First-principles data

N12-SX run on MgSrBaAs2 (100) surface in Cmc21, slab thickness = 9.0 Å finished: electron affinity = 2.3 eV
r2SCAN run on Ca2ScSbO6 in P21/c, (010) surface, 8.5 Å film finished: electron affinity = 3.6 eV
TM run on Sb2SSeTe in C2/m, free-standing 2D crystal, 3-layer finished: electron affinity = 4.7 eV
LDA run on BiSBr in P21/m, free-standing 2D crystal, 5-layer finished: electron affinity = 5.6 eV